With EAM (force field), we obtain for hexagonal Pd5Pt (#189) (on the lattice of Pd5Ni) a shear modulus (Hill average) of 64.21 GPa, a Young's modulus (Hill average) of 176.9 GPa, an elastic constant C11 of 357.1 GPa, an elastic constant C12 of 219.0 GPa, an elastic constant C13 of 171.3 GPa and an elastic constant C33 of 343.3 GPa.